DFT (LDA) predicts that CaMgSe2 [R-3m] has a volume of 21.9 Å³ per atom.